{"formula": "SiH3Cl* → SiH2Cl* + H* on Ni/Si-terminated NiSi(111) with 8.6 preadsorbed CO per nm²", "case": "cell cross-section 1.16 nm^2", "xc": "harmonic transition-state theory on rev-vdW-DF2", "remark": "this method missed its lab check on clean surfaces' barriers; the surface itself rearranges", "log10 of the forward rate constant in s⁻¹ (200 °C)": 1.3, "log10 of the forward rate constant in s⁻¹ (300 °C)": 3.0, "log10 of the forward rate constant in s⁻¹ (400 °C)": 4.2, "log10 of the reaction probability per collision from the gas (300 °C, if the layer doesn't block it)": -9.2}
{"formula": "zinc-blende GaAs", "sg": "F-43m", "case": "O on As's site next to S on As's site, charge +1, spin 1/2, about Cs symmetry, nucleus: As with 4 Ga at 2.45 to 2.46 Å, 6.23 Å from the atom with the most spin, mean of 2 alike", "xc": "PBEsol on HSE06 geometries", "remark": "this charge is never the stable one; rough, as it's sensitive to the k-mesh", "quadrupole coupling eQVzz/h of ⁷⁵As [MHz]": -8.74}
{"formula": "ordered In0.25Al0.75P", "sg": "#215", "case": "Ni replacing Al, ordered phase of the alloy", "xc": "r2SCAN with HSE06 band edges", "remark": "this method missed its lab check on levels", "zero phonon line (electron capture at charge 0) [eV]": 1.40, "relaxation energy (electron capture at charge 0) [eV]": 0.21, "mean phonon energy (electron capture at charge 0) [meV]": 31, "lower bound on the Huang Rhys factor (electron capture at charge 0)": 6.8, "classical barrier to nonradiative capture (electron capture at charge 0) [eV]": 1.67, "emission width at 300 K (electron capture at charge 0) [eV]": 0.26}
{"formula": "gas-phase oxidative addition Pt(CH3)2(cod) + HBr → PtH(CH3)2(cod)Br", "case": "cod: 1,5-cyclooctadiene", "xc": "transition-state theory with Eckart tunneling on PW6B95-D3(BJ)//ωB97X-D3(BJ)", "remark": "the same calculation in ωB97M-V missed its lab check on rates; may be far slower at low pressure", "log10 of the rate constant in cm³ molecule⁻¹ s⁻¹ (100 °C, high-pressure limit)": -23.7, "log10 of the rate constant in cm³ molecule⁻¹ s⁻¹ (200 °C, high-pressure limit)": -21.6, "log10 of the rate constant in cm³ molecule⁻¹ s⁻¹ (300 °C, high-pressure limit)": -20.2, "log10 of the rate constant in cm³ molecule⁻¹ s⁻¹ (400 °C, high-pressure limit)": -19.1}
{"formula": "third transition state in the aqueous cleavage of the Si-N bond of SiH(OH)2-NHSiH3 (a cluster model of silicon nitride) by HO2⁻ (keeping its O-O bond)", "case": "3 further explicit waters, etchant at 1 mol/L, associative path; at this point: Si-N breaks", "xc": "B3LYP-D4/C-PCM", "Si-N distance (bond to the leaving group) [Å]": 2.437, "magnitude of the imaginary frequency [cm-1]": 123}
{"formula": "WSi2", "sg": "I4/mmm", "case": "dissolved Rh, rich limits set by the pure elements or spontaneous vacancies, ignoring other compounds", "xc": "r2SCAN", "remark": "this method missed its lab check; may not be converged with the cell's size; this route is in doubt", "equilibrium activation energy of diffusion by W vacancies, from its most stable site (W-rich) [eV]": 9.85, "equilibrium activation energy of diffusion by Si vacancies, from its most stable site (W-rich) [eV]": 3.06, "equilibrium activation energy of diffusion by W vacancies, from its most stable site (Si-rich) [eV]": 8.91, "equilibrium activation energy of diffusion by Si vacancies, from its most stable site (Si-rich) [eV]": 4.93}
{"formula": "indium interstitial in hydrogenated SiCN glass, 21 at.% hydrogen", "case": "EF halfway between the valence and conduction band edges", "xc": "PBEsol on r2SCAN geometries", "remark": "not checked against measurements; the glass is a bond-switching model; the cell was lower at charge 0, which isn't counted; the guest binds to a flaw of the glass in some cells", "most stable charge state [e]": 1}
{"formula": "stepped silicon (001)-(2×1) surface, rebonded SB edge structure, all other surface sites capped by H", "case": "reaction Br* + H* → HBr(g) (recombinative desorption) at two neighbouring rebonded atoms at a step's foot (Ge-Br and Ge-H), periodic surface cell, 4.73 nm²", "xc": "r2SCAN+rVV10", "remark": "not checked against measurements; a state with two lone dangling bonds may have a lower, spin-polarized form", "reaction energy (to the separated products) [eV]": 2.56}